At the r2SCAN level, Ti5Hf2C2N5 in P-1 shows a lattice parameter a of 3.094 angstrom, a unit-cell parameter b of 6.885 angstrom and a unit-cell edge length c of 7.535 angstrom.
According to r2SCAN, Sb at the Cd position in Cs2MgCdP2 in P-4m2 (substitution level 1/8) has a calculated largest energy gap near the Fermi level of 0.708 eV and a calculated ε(lowest unoccupied) − ε(highest occupied) of 0.000 eV.
According to r2SCAN, Ta2Co3Ni3Al4 in I4/mmm has a ΔH_mix relative to TaCo3Al2 (P4/mmm) and TaNi3Al2 (P4/mmm) of 13.68 meV/atom.
At the r2SCAN+rVV10 level, a two-dimensional (2D) nanosheet of Sn2PtS6 in R-3 (1 ML) shows an electron affinity (EA) of 4.59 eV.
According to SOGGA, La4PdNi in P4/mcc has a density of states within about 0.4 eV of the Fermi energy of 1.156 states/eV per atom.
At the SevenNet-l3i5 (machine-learned potential) level, Cr4CoIr3C2 in Cm shows a formation energy per atom of -0.17 eV atom⁻¹.
At the r2SCAN level, the Sc3Cu3SiGe2 (10-10) surface in P-62m (16.7 Å thick) shows a surface formation energy of 1.78 J/m².
At the r2SCAN+D4 level, a neutral vacancy on the Br sublattice (site 1 of 2) in Cu2HgBr3I in Cm (relative to the pure elements, supercell of 35 atoms) (remark: doubtful: it includes the strain energy of another functional's geometry) shows an E_form of 1.87 eV.
According to HSE06, ScRuIn in P-62m has a calculated band-gap energy of 0.00 eV.
At the HSE06 level, MnFeCu4Ga6 in I4/mmm (remark: doubtful: it includes the strain energy of another functional's geometry) shows a formation energy per atom of 0.07 eV atom⁻¹.
At the PBEsol level, the (100) surface of CsAgSe4 in P212121 (8.6 Å film) shows an IP of 4.33 eV.
At the PBEsol+DMFT level, nickel disilicide in Fm-3m shows a maximum PM-phase persistent d-shell moment of 0.055 μB and a maximum instantaneous local moment of a d shell of 0.975 μB.
At the MS-B86bl level, the NbW2 (0001) surface in P-3m1 (11.0 Å thick) (remark: doubtful: it includes the strain energy of another functional's geometry) shows a surface formation energy of 3.16 J/m².
According to HSE06, the TiGaAl (001) surface in I41/amd (6.0 Å thick) has a work function of 4.23 eV.
According to r2SCAN+rVV10, a neutral Cr vacancy in CrN2 in P-6m2 (36-atom cell, N-rich) has an E_form of 5.31 eV.
According to PBEsol, wolframite-type scandium tantalate in P2/c has an arithmetic mean of the Voigt and Reuss shear moduli of 74.43 GPa, a Young's modulus E in the Hill approximation of 196.7 GPa, a polycrystalline Poisson's ratio ν (Hill average) of 0.322, a longitudinal acoustic velocity (polycrystalline average) of 6.396 km s⁻¹, a speed of sound (shear waves, polycrystal) of 3.280 km s⁻¹ and a Debye temperature ΘD from the average sound velocity of 483.2 K.
At the r2SCAN level, the Mg4IrPdIn2 (11-20) surface in P-6m2 (11.5 Å thick) shows a density of states within about 0.2 eV of the Fermi energy of 0.549 states/eV per atom.
According to HSE06, Pb at the P position in ordered RuAs1.5P0.5 in Pm (substitution level 1/4) has a calculated ε(lowest unoccupied) − ε(highest occupied) of 0.000 eV.
According to LDA, the (100) surface of SrRhGe3 in I4mm (4.4 Å film) has a work function of 4.05 eV.
At the PET-OMat-S (machine-learned potential) level, neutral antisite Ru on the Ni sublattice in RuNiGaAl in Pmmm (relative to the pure elements, supercell of 32 atoms) shows an E_form of 0.11 eV.
According to PBEsol, Sc2Zn3Ge in Fmmm has a formation energy per atom of -0.51 eV atom⁻¹.
According to HSE06, YbNi2AsP in Fmm2 has a density of states within about 0.4 eV of the Fermi energy of 0.357 states/eV per atom and a ΔH_mix relative to YbNi2P2 (I4/mmm) and YbNi2As2 (I4/mmm) of 10.40 meV/atom.
According to SevenNet-0 (machine-learned potential), a neutral Ga interstitial in Ga6AlAs6Sb in R3m (relative to the pure elements, supercell of 42 atoms) has an E_form of 1.57 eV.
At the HSE12 level, Li4NbFe3O12 in P2 (remark: not the ground state) shows a calculated largest energy gap near the Fermi level of 1.360 eV, a calculated ε(lowest unoccupied) − ε(highest occupied) of 1.360 eV and a maximum spin magnetic moment on a single atom of 2.882 μB.
According to r2SCAN, Zr at the Ti position (site 1 of 3) in Ti4Ni2P3 in Amm2 (substitution level 1/16) has a density of states within about 0.4 eV of the Fermi energy of 0.535 states/eV per atom.
At the r2SCAN+SOC level, a neutral vacancy on the Au sublattice in SrPd3Au2 in P6/mmm (relative to the pure elements, supercell of 36 atoms) (remark: doubtful: it includes the strain energy of another functional's geometry) shows an E_form of 1.39 eV.
At the PBEsol level, the Ba2IrNiZn6 (11-20) surface in R-3m (13.2 Å thick) shows a work function of 3.37 eV.
At the r2SCAN level, In substituting for Mg in antiperovskite MgCo3C in Pm-3m (25% In) shows a lattice parameter a of 3.787 angstrom, a mean dopant–neighbour distance over the 12 closest atoms of 2.686 angstrom and an atomic volume change ΔΩ/Ω0 of 2.318 %.
According to PBEsol, Cu2CdSiTe4 in Aem2 has a formation energy per atom of -0.06 eV atom⁻¹.
At the GFN1-xTB (tight binding) level, a neutral vacancy on the Ge sublattice (site 4 of 6) in SnGe6 in P-1 (cell size N_atoms = 28) shows a calculated ε(lowest unoccupied) − ε(highest occupied) of 0.000 eV.
According to PBEsol, Ir substituting for Fe (site 1 of 2) in FeSi2 in Cmce (1 in 8) has a cell spin magnetic moment of 0.999 μB and a maximum spin magnetic moment on a single atom of 0.182 μB.
At the PBEsol level, the Sc3Ru2Ir (110) surface in P4/mmm (9.0 Å thick) shows a density of states within about 0.2 eV of the Fermi energy of 0.835 states/eV per atom.